LDA predicts that a sheet of Ge2SeTe has an EA of 3.97 eV.

PET-OMAD-S (machine-learned potential) predicts that Cu2ScAlSe4 in Aem2 has a Voigt–Reuss–Hill shear modulus of 10.67 GPa, a Hill-averaged Young's modulus of 30.32 GPa, a Poisson's ratio (Hill) of 0.421, an aggregate compressional wave velocity VP of 4.044 km/s, a transverse elastic wave velocity in the polycrystal of 1.494 km/s and a Debye temperature from elastic constants of 179.2 K.

r2SCAN predicts that scheelite-type LuVO4 in I41/a has a lattice constant a of 4.983 Å, a lattice parameter c of 11.01 Å, a theoretical density of 7.046 g/cm3, a mean NN distance of 1.825 Å, a minimum distance from V to its nearest neighbors of 1.729 Å and a longest V–neighbour distance in the first coordination sphere of 1.729 Å. When LuVO4 (zircon type, I41/amd) is measured, the density is 6.23 g/cm³.

HSE06 gives FeSbTe in P2_1/c (+2.25% strain along the [100] axis, no transverse cell relaxation) a mean NN distance of 2.514 Å, a minimum distance from Fe to its nearest neighbors of 2.471 Å and a longest Fe–neighbour distance in the first coordination sphere of 2.636 Å.

PBEsol predicts that CdV2O6 in P-31m has a directional harmonic mean hole mass ⟨1/mh*⟩⁻¹ of 0.829 mₑ.

HSE06 predicts that Ba5N2SeS in Cm has a computed energy band gap of 1.49 eV.

HSE06 predicts that Sr2FeO3H in Immm has an enthalpy of formation of -2.01 eV atom⁻¹.

PBEsol gives MgCdZn5O7 in R3m (under 5 GPa) a computed smallest direct gap of 0.420 eV.